Computed values

| Compound | Symmetry | Case | Method | Result |
|---|---|---|---|---|
| LaCo2B2C (112) surface | I4/mmm | - | r2SCAN+rVV10 | surface energy 1.58 J/m² |
| SrCu2O2 | I4_1/amd | N dopant on an O site (NO) | the study of a defect (r2SCAN, against HSE06's band edges) | defect's formation energy in mid-gap, under the growth that favours it 3.10 eV |
| HfNb4Si2Sb | C2/m | - | r2SCAN meta-GGA | density 8.69 g/cm³; energy above competing phases 57 meV/atom; cohesive energy 6.11 eV/atom; states at Fermi level 0.55 per eV per atom |
| AlVO3 (10-14) surface | R-3 | - | r2SCAN meta-GGA | surface energy 1.66 J/m² |
| CsCoGeO4 | Pna2_1 | - | r2SCAN+U | magnetic moment 0.00 μB per atom |
| Sr2Ca3V3O13 | P-6 | - | derived from HSE06, and from the study of self-trapping (r2SCAN+rVV10, with the carrier's self-interaction removed) | computed band gap less the depth of the self-trapped hole's level 1.60 eV |
| tri-α-PbO2-type ZnTa2O6 | - | - | r2SCAN meta-GGA | electronic permittivity by r2SCAN 4.66 |
| Zn9B2N8 | P2_13 | - | r2SCAN meta-GGA | shear modulus 40 GPa; Young's modulus 107 GPa |